With PET-MAD-S 1.6 (machine-learned potential), we obtain for the (101̄1) surface plane of Sn₄Cu₂Ag (R3̄m, No. 166) (7.4 Å film) a specific surface energy of 0.67 J/m2. With DFT-HSE06, we obtain for the (10-10) surface of BaLaTe2 (R-3m) (8.0 Å film) (remark: doubtful: it includes the strain energy of another functional's geometry) a specific surface energy of 0.74 J/m2. Calculations on the (0001) surface plane of Mn₃BaAs₃ (P6₃/m, No. 176) (8.2 Å film) with MACE-MPA-0 (machine-learned potential) yield a specific surface energy of 0.89 J/m2. Calculations on the (100) surface of Ba2MgS2I2 (I4/mmm) (12.4 Å film) with DFT-r2SCAN yield a specific surface energy of 0.46 J/m2. With DFT-HSE06, we obtain for the (010) surface plane of CuSr₂ (C2/m, No. 12) (8.6 Å film) (remark: doubtful: it includes the strain energy of another functional's geometry) a specific surface energy of 0.51 J/m2. Calculations on the (112̄0) surface plane of Ti₂MgC (R3m, No. 160) (4.6 Å film) with DFT-r2SCAN yield a specific surface energy of 2.16 J/m2. With OFR2, we obtain for the (100) surface plane of zirconium titanate (P4̄2₁m, No. 113) (11.8 Å film) (remark: doubtful: it includes the strain energy of another functional's geometry) a specific surface energy of 1.06 J/m2. Calculations on the (110) surface plane of post-perovskite calcium stannate (9.0 Å film) with PET-OMAD-S (machine-learned potential) yield a specific surface energy of 1.54 J/m2. With MACE-MPA-0 (machine-learned potential), we obtain for the (010) surface of TiMo8 (C2/m) (8.8 Å film) a specific surface energy of 2.76 J/m2. With DFT-HSE06, we obtain for the (110) surface of ZrNiB4 (Cmmm) (11.2 Å film) (remark: doubtful: it includes the strain energy of another functional's geometry) a specific surface energy of 3.35 J/m2. Calculations on the (100) surface plane of Hg₃STe₂ (Imm2, No. 44) (8.9 Å film) with r2SCAN+D4 yield a specific surface energy of 0.22 J/m2. Calculations on the (001) surface of NbGe (P213) (15.3 Å film) with HISS (remark: doubtful: it includes the strain energy of another functional's geometry) yield a specific surface energy of 1.98 J/m2. Calculations on the (100) surface plane of tetragonal Rh₂MnSb (8.2 Å film) with MACE-MPA-0 (machine-learned potential) yield a specific surface energy of 1.18 J/m2. Calculations on the (110) surface of Nb4Ru5Ni (C2/m) (8.0 Å film) with DFT (LDA) (remark: doubtful: it includes the strain energy of another functional's geometry) yield a specific surface energy of 3.20 J/m2. With PET-OMat-S (machine-learned potential), we obtain for the (112̄0) surface plane of NiInO₃ (R3c, No. 161) (5.2 Å film) a specific surface energy of 0.94 J/m2. With DFT-HSE06, we obtain for the (001) surface of Sc2MoO6 (P42/mnm) (4.6 Å film) a specific surface energy of 1.64 J/m2. With HISS, we obtain for the (010) surface of NbCrTe5 (P21/m) (9.3 Å film) (remark: doubtful: it includes the strain energy of another functional's geometry) a specific surface energy of 0.62 J/m2. Calculations on the (101̄0) surface plane of Ni₃Ti₃Ge₂Si (P6̄2m, No. 189) (16.0 Å film) with DFT-HSE06 (remark: doubtful: it includes the strain energy of another functional's geometry) yield a specific surface energy of 2.42 J/m2. Calculations on the (100) surface plane of VNbO₅ (P4/nmm, No. 129) (13.5 Å film) with DFT-PBEsol yield a specific surface energy of 0.65 J/m2. Calculations on the (100) surface plane of Ag₂AuSiSe₄ (I4̄2m, No. 121) (14.4 Å film) with PET-MAD-S 1.6 (machine-learned potential) yield a specific surface energy of 0.27 J/m2. Calculations on the (101) surface plane of C16 CuAl₂ (7.5 Å film) with DFT (LDA) (remark: doubtful: it includes the strain energy of another functional's geometry) yield a specific surface energy of 1.34 J/m2. With DFT-HSE06, we obtain for the (110) surface plane of CuRu₂Ti₃ (P4/mmm, No. 123) (8.6 Å film) (remark: doubtful: it includes the strain energy of another functional's geometry) a specific surface energy of 2.41 J/m2. Calculations on the (110) surface plane of Ni₅Pt (P4/mmm, No. 123) (3.6 Å film) with DFT-r2SCAN yield a specific surface energy of 2.34 J/m2. Calculations on the (110) surface plane of Tl₃Na₂Br₅ (C2/m, No. 12) (8.4 Å film) with PET-OMat-S (machine-learned potential) yield a specific surface energy of 0.18 J/m2. Calculations on the (001) surface of AgS2 (Pa-3) (15.3 Å film) with vdW-DF-cx yield a specific surface energy of 0.51 J/m2. Calculations on the (100) surface plane of In₆Ir₄Ba (I4̄2m, No. 121) (10.5 Å film) with DFT-PBEsol yield a specific surface energy of 1.43 J/m2. With WC, we obtain for the (101) surface plane of La₂BaO₂ (I4/mmm, No. 139) (12.2 Å film) a specific surface energy of 0.74 J/m2. Calculations on the (311) surface of L12 Pt3Ag (Pm-3m) (4.8 Å film) with SOGGA (remark: doubtful: it includes the strain energy of another functional's geometry) yield a specific surface energy of 2.08 J/m2. Calculations on the (101̄0) surface plane of Sn₈Co (P6̄2m, No. 189) (20.8 Å film) with vdW-DF3-opt1 (remark: doubtful: it includes the strain energy of another functional's geometry) yield a specific surface energy of 0.43 J/m2. Calculations on the (0001) surface of Fe5Al2 (R-3m) (11.6 Å film) with DFT-PBEsol yield a specific surface energy of 2.76 J/m2. With DFT-HSE06, we obtain for the (112̄0) surface plane of In₂Pt₄LaCa (P6̄m2, No. 187) (11.5 Å film) (remark: doubtful: it includes the strain energy of another functional's geometry) a specific surface energy of 1.05 J/m2. With r2SCAN+D3(BJ)-ATM, we obtain for the (110) surface plane of Sn₃Sr₂O₈ (C2/m, No. 12) (16.7 Å film) (remark: doubtful: it includes the strain energy of another functional's geometry) a specific surface energy of 1.20 J/m2.